Computed values

Q: What does DFT (r2SCAN) give for a (112̄0)-oriented NiPtO₃ surface (#148) (10.3 Å film) (remark: not the ground state; doubtful: the run may have ended in a false, metastable or unconverged electronic or spin state)?
A: The magnetization M is 0.40 μB/atom.

Task: estimate the SOGGA result for ScTi₃Co₆Ni₂ (#160).
Answer: magnetization M 0.39 μB/atom

Q: What does hybrid DFT (HSE06) give for a (010)-oriented film of Sr₂FeTaO₆ (about 11 Å thick, with S for the outermost O) (remark: doubtful: the result may owe much to the strain of another method's geometry)?
A: The magnetization M is 0.40 μB/atom.

Q: What does DFT (LDA) give for CsCrSe2 (R-3m)?
A: The magnetization M is 0.75 μB/atom.

Task: estimate the DFT (r2SCAN) result for Rb2LiCrBr6 (P-3m1).
Answer: magnetization M 0.30 μB/atom

Q: What does optPBE-vdW give for a (100)-oriented PbCuF₄ surface (#12) (11.7 Å film)?
A: The magnetization M is 0.17 μB/atom.

Q: What does PBEsol+SOC give for VCr₂Pt₈ (#71)?
A: The magnetization M is 0.45 μB/atom.

Task: estimate the DFT (PBEsol) result for a (001)-oriented film of BaY₃Ru (about 13 Å thick (on the ordered crystal's own axes), with Sr for the outermost Ba).
Answer: magnetization M 0.08 μB/atom

Q: What does BLYP+SOC give for Tl₂RuCl₂Br₄ (#12)?
A: The magnetization M is 0.22 μB/atom.

Task: estimate the DFT (PBEsol) result for a (001)-oriented Ti₄SnTe₈ surface (#216) (11.2 Å film).
Answer: magnetization M 0.15 μB/atom

Task: estimate the BEEF-vdW result for Sr₃MnSnO₇ (#107) (remark: not the ground state).
Answer: magnetization M 0.25 μB/atom

Task: estimate the hybrid DFT (HSE06) result for a (110)-oriented film of CoPt₂Cu (about 8 Å thick).
Answer: magnetization M 0.73 μB/atom

Q: What does hybrid DFT (HSE06) give for a (111)-oriented Rb₂MnI₆ surface (#225) (12.8 Å film)?
A: The magnetization M is 0.33 μB/atom.

Q: What does DFT (PBEsol) give for Tl₂ReCl₆ (#225) (remark: not the ground state)?
A: The magnetization M is 0.33 μB/atom.

Q: What does HSE12s give for a (112̄0)-oriented BaFeO₆I surface (#149) (5.2 Å film) (remark: not the ground state)?
A: The magnetization M is 0.33 μB/atom.

Q: What does DFT (r2SCAN) give for a (110)-oriented Mn₄FePtNi₄ surface (#99) (6.1 Å film)?
A: The magnetization M is 2.26 μB/atom.

Task: estimate the DFT (PBEsol) result for Ti₃Co₃Pt₂Al₂ (#12).
Answer: magnetization M 0.22 μB/atom

Q: What does DFT (r2SCAN) give for V₂CuAu₃ (#6)?
A: The magnetization M is 0.65 μB/atom.

Q: What does DFT (r2SCAN) give for NdScO₄ (#8)?
A: The magnetization M is 0.50 μB/atom.

Task: estimate the DFT (r2SCAN) result for Hf₂Ir₂CoNiAl₂ (#115).
Answer: magnetization M 0.18 μB/atom

Task: estimate the DFT (PBEsol) result for the (0001) surface of EuCd2Sb2 (P-3m1) (7.4 Å film).
Answer: magnetization M 1.40 μB/atom

Task: estimate the DFT (r2SCAN) result for Fe₉AlGa₂ (#164).
Answer: magnetization M 1.81 μB/atom

Q: What does DFT (LDA) give for a (0001)-oriented film of CoNi₂ (about 12 Å thick ({111} on the underlying cubic axes), with Fe for the outermost Ni)?
A: The magnetization M is 1.54 μB/atom.

Task: estimate the hybrid DFT (HSE06) result for a (110)-oriented Cd₂Mn₃O₈ surface (#12) (10.0 Å film) (remark: not the ground state).
Answer: magnetization M 0.69 μB/atom

Task: estimate the TM result for a (010)-oriented ReFeP surface (#62) (7.5 Å film).
Answer: magnetization M 0.27 μB/atom

Task: estimate the BEEF-vdW result for PuTe₂ (#129).
Answer: magnetization M 1.72 μB/atom

Q: What does DFT (r2SCAN) give for a (010)-oriented film of CdNiF₄ (about 10 Å thick ({110} on the underlying tetragonal axes))?
A: The magnetization M is 0.33 μB/atom.

Task: estimate the DFT (r2SCAN) result for CoPt (P4/nmm).
Answer: magnetization M 1.15 μB/atom
In experiments on CoPt (CuAu type, P4/mmm), the saturation moment per atom is 1 μB (0 K, ordered state).

Q: What does HISS give for FeCo₃ (#166)?
A: The magnetization M is 2.15 μB/atom.

Task: estimate the DFT (PBEsol) result for a (110)-oriented CoCu₃Al surface (#107) (5.6 Å film).
Answer: magnetization M 0.34 μB/atom

Q: What does hybrid DFT (HSE06) give for a (100)-oriented RbCrCl₃ surface (#15) (12.0 Å film) (remark: not the ground state)?
A: The magnetization M is 0.80 μB/atom.

Q: What does HISS give for the (100) surface of NbCrTe5 (P21/m) (8.8 Å film)?
A: The magnetization M is 0.30 μB/atom.